[DFT (r2SCAN)] Y₂PdMn₃Ga₄ (No. 115): formation enthalpy = -0.48 eV atom⁻¹
[r²SCAN+rVV10] FeCo3Pd (P21/m) (remark: doubtful: it includes the strain energy of another functional's geometry): formation enthalpy = 0.00 eV atom⁻¹
[r²SCAN-L] La₄PdPt₃Si₄ (No. 9) (remark: doubtful: it includes the strain energy of another functional's geometry): formation enthalpy = -1.12 eV atom⁻¹
[rMS-RPBEl] Ge₂SnS₂Te (No. 139): formation enthalpy = 0.00 eV atom⁻¹
[DFT (PBEsol)] MnFeCo20Ni2 (Amm2) (remark: doubtful): formation enthalpy = 0.01 eV atom⁻¹
[MACE-MPA-0 (machine-learned potential)] Cd₃Y₃RhCuZn (No. 190): formation enthalpy = -0.45 eV atom⁻¹
[rev-vdW-DF2] CaSrP2Te3Se3 (P1): formation enthalpy = -0.72 eV atom⁻¹
[PET-OMat-S (machine-learned potential)] Cu4ZnPb (P-1): formation enthalpy = 0.12 eV atom⁻¹
[r²SCAN+D3(BJ)] C₈H₇BrS₂ (No. 2): formation enthalpy = -0.03 eV atom⁻¹
[hybrid DFT (HSE06)] CaLa₂GeO₆ (No. 148): formation enthalpy = -2.99 eV atom⁻¹
[DFT (PBEsol)] Cu2TiS3 (Cc): formation enthalpy = -0.76 eV atom⁻¹
[hybrid DFT (HSE06)] AgAuTl₂Te₈ (No. 2): formation enthalpy = -0.02 eV atom⁻¹
[r²SCAN+rVV10] La₂CrAlO₆ (No. 123) (remark: not the ground state): formation enthalpy = -3.45 eV atom⁻¹
[hybrid DFT (HSE06)] Cu₂AuAl (No. 123) (remark: doubtful: it includes the strain energy of another functional's geometry): formation enthalpy = -0.20 eV atom⁻¹
[DFT (r2SCAN)] Ca₂RhO₄ (No. 139): formation enthalpy = -2.21 eV atom⁻¹
[DFT (PBEsol)] AgBa₂Fe₂N₃ (No. 9): formation enthalpy = -0.49 eV atom⁻¹
[hybrid DFT (HSE06)] LaPtSnSi (No. 63): formation enthalpy = -1.11 eV atom⁻¹
[hybrid DFT (HSE06)] Cs₂SrBe₂F₈ (No. 166): formation enthalpy = -3.43 eV atom⁻¹
[hybrid DFT (HSE06)] NbWCu₂Rh₂ (No. 44) (remark: doubtful: it includes the strain energy of another functional's geometry): formation enthalpy = 0.09 eV atom⁻¹
[RPA@r²SCAN] CaSO (No. 44): formation enthalpy = -1.95 eV atom⁻¹
[BEEF-vdW] MnPtS4 (C2/m): formation enthalpy = -0.47 eV atom⁻¹
[AM05] BaCaCdP₂ (No. 36) (remark: doubtful: it includes the strain energy of another functional's geometry): formation enthalpy = -0.93 eV atom⁻¹
[r²SCAN+SOC] Zr4WGe3 (I4/mcm) (remark: doubtful: it includes the strain energy of another functional's geometry): formation enthalpy = -0.72 eV atom⁻¹
[DFT (r2SCAN)] B₃Al₅As₃Sb₅ (No. 160): formation enthalpy = 0.02 eV atom⁻¹